formula	symmetry	system	theory	result
Ti2NbWCo8	Pmm2	(010) biaxial strain, ε = -1%	SevenNet-l3i5 (machine-learned potential)	strain energy Es 2.669 meV/atom; average of the two in-plane principal stresses (tension taken as positive) -3.574 GPa
AuCu3Sn4	C2/m	under +1.5% shear between [010] and [100]	PET-OMAD-S (machine-learned potential)	strain energy Es 0.504 meV/atom; σ_shear 0.548 GPa
MgCdSn2O6	R3	+1.5% biaxial strain in the (11-20) plane	SevenNet-l3i5+D3(BJ) (machine-learned potential)	strain energy Es 3.666 meV/atom; average of the two in-plane principal stresses (tension taken as positive) 3.115 GPa
Pb2ZrTiO6	Pmm2	(001) biaxial strain, ε = +1%	DFT-PBE	strain energy Es 1.117 meV/atom; average of the two in-plane principal stresses (tension taken as positive) 1.348 GPa